monoclinic Cr8Co6PdPt (P2/m)
functional: r2SCAN
mean Cr-site bond distance (CN = 14): 2.688 Å